Computed values

At the r2SCAN meta-GGA level, Mg4IrPdIn2 (space group P-6m2) shows a near-Fermi-level density of states (DOS, window half-width ≈ 0.2 eV) of 0.477 states/eV per atom.